When CaSr3K2Rb2As4 (Fmm2, #42) is calculated with r²SCAN, the electron effective mass is 0.25 m0.
When Mg4KAs3 (P4/mmm, #123) is calculated with PBEsol, the electron effective mass is 0.39 m0.
We ran r²SCAN on Bi2ZnK2Cs2 (R-3m, #166) and found that its electron effective mass is 0.23 m0.
When Cs2AsCl5 (I4mm) is calculated with vdW-DF-cx, the electron effective mass is 1.47 m0.
We ran HSE06 on AuLiGe2 (P-6m2, #187) (remark: doubtful: the gap is so narrow that the bands may be inverted) and found that its electron effective mass is 0.37 m0.
When Ba3SrSbBr5 (Imm2) is calculated with r²SCAN, the electron effective mass is 0.47 m0.
We ran rVV10 on Bi2S2Se (R-3m, #166) and found that its electron effective mass is 0.16 m0.
We ran HSE06 on SnGeSTe (Cm) and found that its electron effective mass is 0.17 m0.
We ran AM05 on V2SrBa2O8 (R-3m, #166) and found that its electron effective mass is 1.89 m0.
We ran r²SCAN on GeCd2Zn3O6 (R3) and found that its electron effective mass is 2.02 m0.
We ran optB88-vdW on Sn5S2Se2Te (R3m, #160) (remark: doubtful: the gap is so narrow that the bands may be inverted) and found that its electron effective mass is 0.14 m0.
We ran HSE06 on thallium lead iodide (R-3, #148) (remark: doubtful) and found that its electron effective mass is 0.62 m0.
When AlMg2NaS4 (I-42m, #121) is calculated with r²SCAN+D3(BJ), the electron effective mass is 0.29 m0.
We ran PBEsol on KTlCu2Cl4 (I222) and found that its electron effective mass is 5.44 m0.
We ran PBEsol on AlGa6P3As4 (R3m, #160) and found that its electron effective mass is 0.14 m0.
We ran r²SCAN on Rb2CsAs (Fm-3m, #225) and found that its electron effective mass is 0.17 m0.